DFT results

A freestanding sheet of Sn₃ZrS₈ (#12) (1 layer thick) was studied in rev-vdW-DF2, where its energy of cleavage equals 0.28 J/m^2.
A sheet of alpha-PtO2 (P-3m1) (2 layers) was studied in r²SCAN+D3(BJ), where its energy of cleavage equals 0.49 J/m^2.